When beta-lutetium disilicate is calculated with PBEsol, the average high-frequency dielectric constant is 3.320 and the long-wavelength index of refraction (isotropic average) is 1.822. Experimentally, Lu2Si2O7 (C2/m) has a refractive index of 1.74 (Ce-doped).
When a (100)-oriented surface of TaW [Cmmm, orthorhombic] (6.5 Å thick) is calculated with PBE, the avg. NN distance r_NN is 2.664 Å, the film thickness measured between the outermost atomic centers is 4.726 Å and the minimum nearest-neighbour distance is 2.649 Å.
When substitutional Ge on the As site (Ge_As) in ilmenite-type lithium metaarsenate (on 1 of 8 sublattice sites) is calculated with LDA, the lattice parameter a is 4.820 Å, the lattice parameter c is 13.82 Å, the average nearest-neighbor distance at the 6-coordinate dopant site is 1.888 Å and the change in average atomic volume is 0.131 %.
When InAlPSb [P3m1, trigonal] is calculated with PBEsol, the c44 is 22.29 GPa, the ν (Hill average) is 0.291, the empirical Vickers hardness estimate is 4.370 GPa, the longitudinal sound speed in the polycrystalline material is 4.663 km s⁻¹, the polycrystalline shear wave velocity is 2.530 km s⁻¹ and the Debye characteristic temperature from elastic data is 280.0 K.
We ran PBE on a (100)-oriented surface of tetragonal Heusler FeRh₂Sb (6.1 Å thick) and found that its avg. NN distance r_NN is 2.650 Å, its film thickness measured between the outermost atomic centers is 4.524 Å and its minimum nearest-neighbour distance is 2.606 Å.
When a (001)-oriented surface of Pt2Mo-type VNi₂ [Immm, orthorhombic] (7.5 Å thick) is calculated with r2SCAN (remark: doubtful: it includes the strain energy of another functional's geometry), the surface energy σ is 2.98 J/m².
We ran PBE+D3(BJ) on gallium monosulfide (GaS) [P6₃mc, hexagonal] and found that its conduction-band effective mass is 0.49 m₀.
We ran PBE+D3(BJ) on a sheet of BiSbSTe2 [R3m] (3 layers) (remark: doubtful) and found that its EA is 5.39 eV.